Simulation summary

| Formula | Symmetry | System | Method | Remark | Energy relative to the C2 order with 75% unlike pairs [meV/atom] |
|---|---|---|---|---|---|
| monoclinic ordered Ge0.5Si0.5O2 | C2 | C2 order with 12% unlike pairs | SevenNet-l3i5 (machine-learned potential) | doubtful: the cells may differ in a second way, such as a distortion that only some of them made, so their differences needn't come from the stated change | -13.47 |